## AlTlF₆ [No. 148]
vdW-DF-cx results
stiffness matrix element C13: 37.40 GPa
stiffness matrix element C33: 87.04 GPa
stiffness matrix element C44: 46.71 GPa
Poisson's ratio (Voigt–Reuss–Hill average): 0.246
longitudinal wave velocity of the polycrystalline aggregate: 3.883 km s⁻¹
transverse wave speed c_T in a polycrystalline solid: 2.253 km s⁻¹

## Ni9ZnBi2 [P4/mmm]
r²SCAN results
stiffness matrix element C13: 134.2 GPa
stiffness matrix element C33: 215.0 GPa
stiffness matrix element C44: 81.71 GPa
max. atomic spin moment m_s: 0.560 μB
Poisson's ratio (Voigt–Reuss–Hill average): 0.321
longitudinal wave velocity of the polycrystalline aggregate: 4.806 km s⁻¹

## Ca₃STe₂ [No. 164]
LDA results
stiffness matrix element C13: 33.53 GPa
stiffness matrix element C33: 84.08 GPa
stiffness matrix element C44: 41.71 GPa
Poisson's ratio (Voigt–Reuss–Hill average): 0.231
longitudinal wave velocity of the polycrystalline aggregate: 4.782 km s⁻¹
transverse wave speed c_T in a polycrystalline solid: 2.829 km s⁻¹

## MnVZr₂Ge₂ [No. 115]
LDA results
stiffness matrix element C13: 102.0 GPa
stiffness matrix element C33: 314.0 GPa
stiffness matrix element C44: 65.11 GPa
max. atomic spin moment m_s: 1.480 μB
magnetocrystalline anisotropy per atom (positive favours an easy axis over an easy plane): 0.005 meV/atom
K_u: 0.055 MJ/m³

## CuPtIr₂ [No. 123]
rVV10 results
stiffness matrix element C13: 202.6 GPa
stiffness matrix element C33: 278.9 GPa
stiffness matrix element C44: 140.7 GPa
Poisson's ratio (Voigt–Reuss–Hill average): 0.315
longitudinal wave velocity of the polycrystalline aggregate: 4.540 km s⁻¹
transverse wave speed c_T in a polycrystalline solid: 2.359 km s⁻¹

## Ag₃Ti₅ [No. 123]
r²SCAN results
stiffness matrix element C13: 104.5 GPa
stiffness matrix element C33: 153.7 GPa
stiffness matrix element C44: 75.42 GPa
Poisson's ratio (Voigt–Reuss–Hill average): 0.317
longitudinal wave velocity of the polycrystalline aggregate: 5.181 km s⁻¹
transverse wave speed c_T in a polycrystalline solid: 2.684 km s⁻¹

## CoW₂Ta₂ [No. 139], with the lattice vectors of Ta₂W₂Ru
PBEsol results
stiffness matrix element C13: 151.8 GPa
stiffness matrix element C33: 286.9 GPa
stiffness matrix element C44: 89.04 GPa
max. atomic spin moment m_s: 1.311 μB
Poisson's ratio (Voigt–Reuss–Hill average): 0.326
longitudinal wave velocity of the polycrystalline aggregate: 4.483 km s⁻¹

## Al₄InN₄As [No. 82]
r²SCAN results
stiffness matrix element C13: 122.5 GPa
stiffness matrix element C33: 242.6 GPa
stiffness matrix element C44: 125.0 GPa
Poisson's ratio (Voigt–Reuss–Hill average): 0.268
calculated Vickers hardness (empirical relation): 12.94 GPa
longitudinal wave velocity of the polycrystalline aggregate: 7.815 km s⁻¹

## In₂MgSiO₆ [No. 148], with the lattice vectors of MgY₂SiO₆
PBEsol results
stiffness matrix element C13: 61.53 GPa
stiffness matrix element C33: 276.2 GPa
stiffness matrix element C44: 75.73 GPa
Poisson's ratio (Voigt–Reuss–Hill average): 0.260
longitudinal wave velocity of the polycrystalline aggregate: 6.624 km s⁻¹
transverse wave speed c_T in a polycrystalline solid: 3.770 km s⁻¹

## In8P7Sb [P-4m2]
r²SCAN results
stiffness matrix element C13: 50.14 GPa
stiffness matrix element C33: 92.10 GPa
stiffness matrix element C44: 42.89 GPa
Poisson's ratio (Voigt–Reuss–Hill average): 0.284
calculated Vickers hardness (empirical relation): 4.890 GPa
longitudinal wave velocity of the polycrystalline aggregate: 4.698 km s⁻¹

## BeCaNH [No. 156]
PBEsol results
stiffness matrix element C13: 50.55 GPa
stiffness matrix element C33: 93.16 GPa
stiffness matrix element C44: 81.64 GPa
Poisson's ratio (Voigt–Reuss–Hill average): 0.236
longitudinal wave velocity of the polycrystalline aggregate: 7.819 km s⁻¹
transverse wave speed c_T in a polycrystalline solid: 4.594 km s⁻¹

## ordered Cd₀.₅Zn₀.₅Te [No. 123]
N12 results
stiffness matrix element C13: 33.52 GPa
stiffness matrix element C33: 86.81 GPa
stiffness matrix element C44: 14.95 GPa
Poisson's ratio (Voigt–Reuss–Hill average): 0.333
longitudinal wave velocity of the polycrystalline aggregate: 3.308 km s⁻¹
transverse wave speed c_T in a polycrystalline solid: 1.655 km s⁻¹